## PbSi2Ge3 (C222)
LAK results
computed energy band gap: 0.31 eV

## Ti2Co3NiAl10 (Amm2), +1.6% [010] uniaxial strain, lateral dimensions fixed
HSE06 hybrid DFT results
computed energy band gap: 0.00 eV

## BaSrCaFeO6 (P42/mmc)
HSE06 hybrid DFT results
magnetic moment: 0.40 Bohr magnetons per atom

## Ga5AlN2As4 (Cm), +3% uniaxial strain along [001]
r2SCAN meta-GGA results
maximum first-shell As–neighbour separation r_max: 2.592 Å
average transverse strain: -0.804 %

## ZrVW (Imma), +2.4% [001] uniaxial strain, lateral dimensions fixed
rev-vdW-DF2 results
average DOS within approximately ±0.2 eV of the Fermi level: 1.208 states/eV per atom

## Hf4AgIn3 (I4/mmm)
r2SCAN meta-GGA results
average DOS within approximately ±0.2 eV of the Fermi level: 0.683 states/eV per atom

## TiV2NiSi2 (R-3m)
DFT-LDA results
remark: doubtful: it includes the strain energy of another functional's geometry
ΔHf: -0.03 eV per atom

## triclinic CaGe2O5
AM05 results
electron effective mass m*: 0.34 m0